Calculated properties

reaction Ti(CH3)2Cp2* + H* → Ti(CH3)Cp2* + CH4* on N/Ti-terminated TiN(100) | optB88-vdW//rev-vdW-DF2 (remark: this method puts whole depositions too far uphill) | reaction energy (each species adsorbed separately) -1.42 eV
ZrF$_4$(100) in the β phase, ligand transfer F* + AlCl(CH3)2 → CH3* + AlFCl(CH3), which hands CH3 to a top Zr atom (originally bonded to 6 F; already with 1 CH3 in place of as many F), 1.54 nm² cell | r2SCAN+rVV10 (remark: not checked against measurements; the product has a lower form) | reaction energy (from the separated reactants to the separated products) 0.92 eV | desorption energy of the gaseous product 1.81 eV
the reaction Ta(N(CH3)2)4(NH2)* → Ta(N(CH3)2)3(NH2)* + N(CH3)2* on N-terminated ε-TaN(10-11) | optB88-vdW//rev-vdW-DF2 (remark: this method puts whole depositions too far uphill) | reaction energy (each species adsorbed separately) -2.38 eV
reaction TiCpCl3* → TiCl3* + (Cp)* on Si/Ti-terminated Ti5Si3(0001) | RPBE//rev-vdW-DF2 (remark: this method puts whole depositions too far uphill; the program warned about an electronic state) | reaction energy (each species adsorbed separately) -1.31 eV
amorphous SrTiO$_3$ network, reaction Ti-O + HF → Ti-F + H-O of one molecule with one Ti-O bond, at one 1.84 Å bond picked for a low product, with the attacked Ti bonded to 5 O, and the leaving O to 1 Ti and 4 Sr at angles of 89°, 95°, 105° and 159° to the bond | PBE0-D3(BJ) on r2SCAN+rVV10 geometries (remark: the same calculation in r2SCAN+rVV10 missed its lab check on reaction energies; a learned potential made the glass; other bonds change too; the search is unsure in glasses with a metal; the molecule falls apart with no barrier; the attacked bond doesn't fully break) | reaction energy (from the free gas and the empty glass, negative if favourable) -2.16 eV
fluorinated m-HfO$_2$($\bar{1}$11) with 18.3 F/nm², etch step *HfF4 + *O + HF(g) + HF(g) → *HfF4-F + *O-H + HF(g) (HF splitting its H-F bond over HfF4 and O, with a second HF as the proton's relay), at a site where one Hf atom starts bonded to O at 1.96, O at 1.98, O at 2.22, F at 2.01, F at 2.05, F at 2.14, F at 2.34 Å, 1.31 nm² cell | RPBE//r2SCAN+rVV10 (remark: not checked against measurements; an adsorbed atom ends beneath the surface; other bonds change too; the surface is metastable, as it has a lower form) | reaction energy (from the separated reactants to the separated products, at the best site found) -0.26 eV
otherwise clean Si(001)-2×1, reaction AlCl2* → AlCl* + Cl* (decomposition of an adsorbed fragment; the group's Cl moves to a surface Si atom that is three or more bonds from its site) at neighbouring atoms of two dimers in one row (Si-AlCl2 and Si-Cl), 2.36 nm² cell | r2SCAN+rVV10 (remark: not checked against measurements; the surface rearranged as it relaxed) | reaction energy 0.04 eV | reaction energy (to the product, at the best site found) -0.39 eV
(101) face of α-cristobalite (SiO$_2$) bearing 4.9 single silanols (≡Si–OH) per square nanometre, reaction Zn-O-H* + LaCp3 → Zn-O-La(C5H5)2* + CpH (next cycle's ligand exchange; following O-H* + ZnMe2 → O-ZnMe* + CH4 and then O-ZnMe* + H2O → O-Zn(OH)* + CH4; the grafted Zn is bonded to one O and one OH of the surface), 1.63 nm² cell | r2SCAN+rVV10 (remark: not checked against measurements; other bonds change too) | reaction energy (from the separated reactants to the separated products) -1.02 eV | reaction energy (from the separated reactants to the adsorbed products, before desorption) -1.80 eV | desorption energy of the gaseous product 0.79 eV
reaction cyclo[C(CHC)CCCHCH]* → cyclo[CCCCHCH]* + CHC* on Ru(10-15) precovered with 8.9 O per nm², 1.35 nm² cell | r2SCAN+rVV10//rev-vdW-DF2 (remark: not checked against measurements; the layer rearranges into a higher form than its reference, and a lower one may exist; the search may have missed a lower arrangement of the layer) | reaction energy (each species adsorbed separately) 1.01 eV
the reaction AlH(N(CH3)2)2* → AlH(N(CH3)2)* + N(CH3)2* on Al-terminated Ni2Al3(10-11) | r2SCAN+rVV10//rev-vdW-DF2 (remark: this method puts whole depositions too far uphill) | reaction energy (each species adsorbed separately) 0.12 eV
Ti(0001) at a terrace loading of 3.4 I/nm², etch step *TiI2 + *I → TiI3(g) (the Ti is an adatom, and takes I from the terrace), 1.19 nm² cell | r2SCAN+rVV10 (remark: not checked against measurements; r2SCAN+rVV10's magnetism here may be an artefact; the product is barely a minimum) | reaction energy (to the adsorbed products, before desorption) 0.44 eV
reaction hfac* → CHC(CF3)O* + CF3CO* on Ir(100), hfac: hexafluoroacetylacetonate | optB88-vdW//rev-vdW-DF2 (remark: not checked against measurements) | reaction energy (each species adsorbed separately) -0.58 eV